Calculated properties

| compound | symmetry | case | functional | result |
|---|---|---|---|---|
| monoclinic Hf2S3Se | Pm | atomically thin sheet, 2L | optB88-vdW | average electron effective mass 0.43 m0 |
| tetragonal ZnRuBaP(100) | P4/nmm | d_slab = 7.9 Å | HSE06 hybrid DFT | electronic DOS in a window of about ±0.2 eV centered on the Fermi energy 0.380 states/eV per atom |
| tetragonal MoV2TiO10 | P4 | v_V⁰, 28-atom supercell | DD-PBE0 | calculated max. energy gap near E_F 2.821 eV; calculated HOMO-LUMO gap 2.821 eV; total spin magnetic moment of the cell 1 Bohr magnetons |
| rhombohedral Zn2CdBe2Se5 | R3m | V_Se⁰ (next to 4 Zn), vs. pure elements, 40 atoms/cell | DFT (PBEsol) | formation enthalpy 3.50 eV |